Task: estimate the GGA-PBEsol result for Cd2 O10 P2 U1 (C2/m, #12) (remark: doubtful).
Answer: ∠(a, c) of the conventional cell 111.1 deg